DFT results

Compound & Space group & Case & Functional & N(E) within ~0.2 eV of E$_{F}$ [states/eV per atom] & Fermi-surface average of v$_{F}$ [10⁵ m/s] & Degree of spin polarisation around E$_{F}$ [%] & Maximum atom-resolved spin moment [μ_B] & Magnetocrystalline anisotropy energy (MAE, easy axis positive) [meV/atom] & K$_{u}$ [MJ/m³] \\
\hline
TaRuCoGa & F-43m & +1% biaxial strain in the (111) plane & DFT (LDA) & 0.701 & 2.536 & 23.54 & 0.585 & 0.004 & 0.051 \\